First-principles data

When V substituting for Ta (next to 8 Ta) in Ta2W (P4/mmm) (1 in 16) is calculated with PET-MAD-S 1.6 (machine-learned potential), the substitution energy is 0.06 eV.